Simulation summary

| crystal | case | method | remark | result |
|---|---|---|---|---|
| Si₀.₅Ge₀.₅(100) whose mixed Si-Ge dimers bear OH on Si and H on Ge, on alternating sides of the row | reaction Ge-H* + Ru(tmm)(CO)3 → Ge-Ru(CO)3(tmm·H)* (Ru(tmm)(CO)3 = tricarbonyl(trimethylenemethane)ruthenium), 1.22 nm² of surface per supercell | r²SCAN+rVV10 | one random arrangement of the alloy | length of the new H-C bond in the product 1.09 angstrom; length of the new Ru-Ge bond in the product 2.72 angstrom |
| a-HfO₂ with an OH site density of 6.7 sites/nm² | reaction O-H* + Mo(PhEt)2 → O-Mo(PhEt)(PhEt·H)* (Mo(PhEt)2 = bis(ethylbenzene)molybdenum), 1.19 nm² of surface per supercell | r²SCAN+rVV10 | one patch of a glass that a learned potential made | length of the new H-C bond in the product 1.09 angstrom; length of the new Mo-O bond in the product 2.17 angstrom |